Simulation summary

At the hybrid DFT (HSE06) level, Fe_Ga–C_O in β-Ga2O3 in C2/m, no. 12 (charge +3, spin 2, on the Ga site with 6 O at a mean 2.00 Å and the O site with 3 Ga at a mean 1.87 Å, about Cs symmetry, nucleus: Ga with 4 O at 1.79 to 1.92 Å, 2.8 Å from the atom with the most spin, mean of 2 alike) (remark: the isotropic part lacks core polarization) shows an A_iso(⁶⁹Ga) of 1.36 MHz and a ⁶⁹Ga anisotropic hyperfine parameter b (A∥ = a + 2b) of 0.73 MHz. According to DD-PBE0 on HSE06 geometries, V_Ga–Be_Ga in wurtzite GaN in P63mc, no. 186 (charge -2, spin 1, about C1 symmetry, nucleus: Ga with 4 N at 1.93 to 1.97 Å, 1.93 Å from the atom with the most spin) (remark: the isotropic part lacks core polarization) has an A_iso(⁶⁹Ga) of -55.8 MHz and a ⁶⁹Ga anisotropic hyperfine parameter b (A∥ = a + 2b) of 2.06 MHz.